Computed values

Task: estimate the SevenNet-0 (machine-learned potential) result for AgZn2InSe4 (space group I-42m).
Answer: bulk modulus 48 GPa

Q: What does SCAN+rVV10 give for Zn4SSe3 (space group Pmmm)?
A: The density of states within about 0.2 eV of the Fermi level is 0.235 states/eV per atom.